Within HSE, orthorhombic FeO<sub>8</sub>RuSr<sub>4</sub> (space group Cmmm, No. 65) is found to have a computed least direct gap of 2.07 eV.
monoclinic H<sub>2</sub>I<sub>3</sub>K<sub>3</sub> (space group C2/m, No. 12) was studied in r2SCAN+rVV10, where its computed least direct gap equals 4.86 eV and its computed band gap with spin-orbit coupling equals 4.54 eV.